DFT results

| Crystal | Symmetry | System | Theory | Remark | Result |
|---|---|---|---|---|---|
| O vacancy with 2 of its neighboring O swapped for 2 N, near the a-Al2O3/a-SiO2 interface | - | 0.6 Å deep in a-Al2O3, measured from interface 1 | HSE06 | one site in one model; a metastable level; a nearby site is lower; a lower state of another sort isn't counted; includes a wider rearrangement of the stack; this method missed its lab check | Fermi level above the amorphous Al2O3 VBM at which charge states +2 and +1 have equal formation energy 2.87 eV |
| zinc-blende AlAs | F-43m, #216 | Si_Al-Si_Al complex, charge 0, Cs symmetry, local vibrational mode: the 2nd highest of 6 found about its light atoms, in a phonon gap | r²SCAN | the defect has a further local mode, which wasn't calculated | mode kinetic energy fraction on the defect Si with the longer nearest-neighbor Si–As distance 0.17; squared amplitude of the normalised mass-weighted eigenvector on one Al atom at a distance of 2.92 Å from the defect Si 0.16; squared amplitude of the normalised mass-weighted eigenvector on one Al atom at a distance of 2.98 Å from the defect Si 0.08; fraction of the mode's kinetic energy on a nearby Al atom 0.07; squared amplitude of the normalised mass-weighted eigenvector on one Al atom at a distance of 2.96 Å from the defect Si 0.06; squared amplitude of the normalised mass-weighted eigenvector on one As atom at a distance of 2.40 Å from the defect Si 0.03 |